Compound & Space group & System & Theory & Remark & Seebeck coefficient at 300 K (doping 1e+18 per cm³) [μV/K] & Seebeck coefficient at 300 K (doping 1e+19 per cm³) [μV/K] & Seebeck coefficient at 300 K (doping 1e+20 per cm³) [μV/K] & Seebeck coefficient at 300 K (doping 1e+21 per cm³) [μV/K] \\
\hline
Ge3 Se2 Te1 & P2₁/m, no. 11 & free holes & r2SCAN+SOC & The undoped crystal's own electrons and holes change the coefficient by 10 μV/K or more up to 10¹⁸ per cm³ at 300 K, up to 10¹⁹ at 600 K and up to 10²⁰ at 900 K, and the second set's often at heavier doping and lower temperature too. Those values, of which some even have their sign reversed, hang on the gap, and on giving electrons and holes the same relaxation time. r2SCAN usually makes a gap too narrow. HSE06 gives these bands a gap of 0.42 eV & 408 & 289 & 105 & 18 \\